Computed values

Cr7Te8 (C2/m, No. 12) by PBEsol → mass per unit volume 6.971 g cm⁻³, mean nearest-neighbour (NN) spacing 2.720 Å, a-axis length 11.97 Å, unit-cell parameter b 7.985 Å, unit-cell edge length c 9.106 Å, conventional unit cell angle β 130.7 deg
Ag2GaBiGeO6 (C2, No. 5) by r²SCAN → mass per unit volume 6.843 g cm⁻³, mean nearest-neighbour (NN) spacing 2.001 Å, a-axis length 5.415 Å, unit-cell parameter b 9.477 Å, unit-cell edge length c 6.342 Å, conventional unit cell angle β 98.59 deg
VCo2Pb (Fm-3m) by LDA → volume per atom 13 Å³/atom
MnVRh2 (P4/mmm, No. 123) by PBEsol (remark: not the ground state) → volume per atom 13 Å³/atom
Cd2OTe (I-42d, No. 122), (100) biaxial strain, ε = -0.75% by r²SCAN → volume per atom 24 Å³/atom
LiNbPtZn (F-43m, No. 216) by PBEsol (remark: doubtful) → ε_s 37
WMo2Se4Te2 (P3m1) by rev-vdW-DF2 → a-axis length 3.375 Å, unit-cell edge length c 20.73 Å, mass per unit volume 7.689 g cm⁻³, mean nearest-neighbour (NN) spacing 2.607 Å
C20H20F6O4PS12 (P-1, No. 2), -1.5% [010] uniaxial strain by r2SCAN+D4 → computed band gap 0.0 eV